Compound  Symmetry  Case  Method  Remark  Net spin moment (charge +5) [μB]
monoclinic HfO2  P21/c, monoclinic  N_O-Ca_Hf complex  HSE06  the host may rearrange around Ca_Hf–N_O(+5); Ca_Hf–N_O(+5) may not be converged  0